1. TiNbGe2Si2 (F222), ε_[010] = +2%, uniaxial: LAK DOS within ~0.2 eV of E_F 0.263 states/eV per atom
2. LiInPtSn (F-43m): r²SCAN DOS within ~0.2 eV of E_F 0.240 states/eV per atom, avg. Fermi velocity v_F 9.204 10⁵ m/s
3. Cd4SnSeTe4 (R3m): PBEsol (remark: doubtful) DOS within ~0.2 eV of E_F 0.218 states/eV per atom
4. ScAlBi2 (R-3m): LDA (VWN) DOS within ~0.2 eV of E_F 0.567 states/eV per atom, avg. Fermi velocity v_F 5.000 10⁵ m/s
5. Li2Ga2Se3Te (R3m), constrained to the In2Ga2Se3Te lattice: PBE+D3(BJ) DOS within ~0.2 eV of E_F 0.785 states/eV per atom
6. HfWN2 (P-3m1), ε_biax = +1% in the (10-10) plane: BLYP DOS within ~0.2 eV of E_F 0.218 states/eV per atom, avg. Fermi velocity v_F 4.136 10⁵ m/s
7. D022 niobium trialuminide, (001)-plane biaxial strain: +2.25%, cell clamped out of plane: PBE DOS within ~0.2 eV of E_F 0.139 states/eV per atom
8. C15 CaPd2 (Fd-3m), at 1.5 GPa: PBE DOS within ~0.2 eV of E_F 0.573 states/eV per atom
9. α-ZrSi (Pnma): r²SCAN DOS within ~0.2 eV of E_F 0.238 states/eV per atom
10. NbMoN2 (P-3m1), -3% uniaxial strain along [0001]: r²SCAN DOS within ~0.2 eV of E_F 0.383 states/eV per atom, avg. Fermi velocity v_F 6.121 10⁵ m/s, tension-positive uniaxial stress -21.57 GPa
11. AgCuIn2 (Pmm2), at 16 GPa: LDA DOS within ~0.2 eV of E_F 0.229 states/eV per atom, avg. Fermi velocity v_F 9.892 10⁵ m/s
12. PtSiCSn (P3m1), at 3 GPa: r2SCAN+SOC DOS within ~0.2 eV of E_F 0.312 states/eV per atom
13. Ge2C3 (R3m): vdW-DF DOS within ~0.2 eV of E_F 0.125 states/eV per atom
14. NbMoRuCo (Pmmm): LDA DOS within ~0.2 eV of E_F 1.039 states/eV per atom, avg. Fermi velocity v_F 4.633 10⁵ m/s, arithmetic mean of the Voigt and Reuss shear moduli 86.00 GPa, Young's modulus (Voigt–Reuss–Hill average) 234.0 GPa, VRH Poisson's ratio 0.360, v_L (polycrystal) 6.127 km/s
15. Mg3Ag2P2S (P4/mmm): AM05 DOS within ~0.2 eV of E_F 0.363 states/eV per atom
16. In2Bi2Te3 (R-3m): LDA (VWN) DOS within ~0.2 eV of E_F 0.400 states/eV per atom